DFT results

monoclinic HfO2 (space group P21/c), Nb on Hf's site next to a vacancy of O, charge -2, spin 1/2, on the O site with 4 Hf at a mean 2.20 Å, about C1 symmetry, nucleus: Hf with 6 O at 2.07 to 2.26 Å, 3.14 Å from the atom with the most spin; HSE06 (remark: hardly checked against measurements for such a metal; the isotropic part lacks core polarization); isotropic component of the ¹⁷⁷Hf hyperfine tensor -31.8 MHz; ¹⁷⁷Hf anisotropic hyperfine parameter b (A∥ = a + 2b) -1.33 MHz